Simulation summary

crystal	space group	case	functional	remark	result
BaMgSe2	P63/mmc	-	MACE-MPA-0 (machine-learned potential)	-	lowest optical-branch frequency at the BZ center (negative for an imaginary mode) 43.84 cm-1
Na2GeN2	I4/mmm, #139	-	HSEsol	-	calculated minimum direct band gap 1.624 eV
AgCuMgSiSe4	I-4, #82	-	PET-OMat-S (machine-learned potential)	-	Hill shear modulus 19.37 GPa; Young's modulus (Voigt–Reuss–Hill average) 51.97 GPa; highest Gamma-point phonon wavenumber of the calculated cell 388.0 cm-1; mixing enthalpy with respect to I-42m MgCu2SiSe4 and I-42m MgAg2SiSe4 4.537 meV/atom; isotropic Poisson ratio (VRH) 0.341; longitudinal wave velocity of the polycrystalline aggregate 4.154 km/s
CdZn5Se6	P31m, #157	-	optB86b-vdW	doubtful: it includes the strain energy of another functional's geometry	mixing enthalpy with respect to P63mc CdSe and P63mc ZnSe 3.839 meV/atom
Hf6Sc2In	Immm	-	r²SCAN	-	atomic volume 22 Å³ per atom
VWC2	Pmm2, #25	-	MACE-MPA-0 (machine-learned potential)	-	Hill shear modulus 187.5 GPa; Young's modulus (Voigt–Reuss–Hill average) 486.0 GPa; isotropic Poisson ratio (VRH) 0.296; longitudinal wave velocity of the polycrystalline aggregate 7.700 km/s; S-wave velocity of the polycrystalline material 4.143 km/s; Θ_D (elastic) 642.7 K
AuAg3S2	R-3m, #166	-	HSE	-	calculated energy band gap 2.7 eV
Cd2Na3Cl7	I4/mmm, #139	-	SevenNet-0 (machine-learned potential)	-	atomic volume 28 Å³ per atom
ordered Cd0.8Zn0.2Se0.4Te0.6	Imm2, #44	-	GGA-PBEsol	-	Θ_D (elastic) 179.1 K; harmonic mean of the directional hole effective masses 0.153 mₑ
Zr3Ba4O10	I4/mmm, #139	-	r²SCAN	-	lowest optical-branch frequency at the BZ center (negative for an imaginary mode) 55.75 cm-1
SrCsP	P4/nmm, #129	-	DD-r2SCANH	-	calculated energy band gap 2.4 eV
HfZrZn2Cu2Al2	P-4m2	-	r²SCAN	-	formation enthalpy -0.3 eV/atom
Ga3In2N3As2	R3m, #160	-	r²SCAN	without LO-TO splitting	highest phonon wavenumber at q = 0 (without LO–TO splitting) 636 cm-1
ordered K3Au2Br0.5Cl0.5	I4/mmm, #139	-	HSE	-	average electron effective mass 0.31 mₑ
EuMg2As2	P-3m1, #164	-1.5% equibiaxial strain in (0001)	CHGNet 0.3.0 (machine-learned potential)	-	atomic volume 24 Å³ per atom
Sn7Se5Te2	R-3m	+6.75% shear strain between [11-20] and [0001]	SevenNet-0 (machine-learned potential)	-	lowest optical-branch frequency at the BZ center (negative for an imaginary mode) -41.56 cm-1
L10 PtV	-	+1.5% equibiaxial strain in (100)	GGA-PBEsol	-	calculated energy band gap 0.0 eV
ordered Si0.5Ge0.5	P-6m2, #187	+0.5% equibiaxial strain in (0001)	PBEsol on HSE06 bands + SOC	-	p-type carrier mobility at 300 K, perpendicular to the plane of applied strain 1907 cm2/V·s
CaPdAuP2	I-4m2	-	r2SCAN+SOC	-	atomic volume 18 Å³ per atom
Ga2AgLiSe4	I-4, #82	-	MACE-MPA-0+D3(BJ) (machine-learned potential)	-	Hill shear modulus 15.29 GPa; Young's modulus (Voigt–Reuss–Hill average) 41.24 GPa; highest Gamma-point phonon wavenumber of the calculated cell 356.0 cm-1; mixing enthalpy with respect to I-42d AgGaSe2 and I-42d LiGaSe2 2.971 meV/atom; isotropic Poisson ratio (VRH) 0.349; longitudinal wave velocity of the polycrystalline aggregate 3.633 km/s
HfZrMoRh	P4mm	at 9 GPa	PET-OMat-S (machine-learned potential)	-	atomic volume 17 Å³ per atom
anti-rutile Ti2N	-	under uniaxial strain of +1.5% in the [110] direction	PET-OMat-S (machine-learned potential)	-	E(ε) − E(0) 2.167 meV/atom; σ (uniaxial, tension positive) 3.483 GPa
SrZn2AlSi	Imm2	-	GGA-PBEsol	-	formation enthalpy -0.3 eV/atom
MgCd2STe2	I-4m2, #119	-	DFT-LDA	-	formation enthalpy -0.6 eV/atom